Na5AuO2S (P4/mmm, #123) ((001) plane strained biaxially by -2.4%) was studied in PBE, where its εzz (z normal to the (001) plane) equals 1.202 %.

Within PBE, Hf2SiN4 (I-42d, #122) ((001) plane strained biaxially by +1.2%) is found to have an εzz (z normal to the (001) plane) of -0.831 %.

Within PBE, Mn3Ni9Ga4 (P4/mmm) (-1.6% biaxial strain in the (001) plane) is found to have an εzz (z normal to the (001) plane) of 2.275 %.

Ga2PSb (P-4m2, #115) ((001) plane strained biaxially by +0.5%) was studied in PBEsol, where its εzz (z normal to the (001) plane) equals -0.437 %.

Pt5HgP (P4/mmm, #123) ((001) plane strained biaxially by +3.6%) was studied in PBE, where its εzz (z normal to the (001) plane) equals -3.810 %.

Within PBEsol, Ba2TiRuO6 (P4/mmm) (-2% biaxial strain in the (001) plane) is found to have an εzz (z normal to the (001) plane) of 1.445 %.

Sc2InGaN4 (I4/mmm) (-1.5% biaxial strain in the (001) plane) was studied in PBE, where its εzz (z normal to the (001) plane) equals 1.308 %.

Co2NiIn (I4/mmm, #139) ((001) plane strained biaxially by +1.2%) was studied in PBE, where its εzz (z normal to the (001) plane) equals -1.753 %.

Within PBEsol, In2Fe2CSe (P4mm, #99) ((001) plane strained biaxially by -1.6%) is found to have an εzz (z normal to the (001) plane) of 1.671 %.

SrPd2As2 (I4/mmm, #139) ((001) plane strained biaxially by +1%) was studied in r2SCAN, where its εzz (z normal to the (001) plane) equals -1.017 %.

In2PAs (P-4m2, #115) ((001) plane strained biaxially by +0.75%) was studied in PBEsol, where its εzz (z normal to the (001) plane) equals -0.840 %.

FeNiN (P4/mmm, #123) ((001) plane strained biaxially by +1.5%) was studied in PBE, where its εzz (z normal to the (001) plane) equals -0.705 %.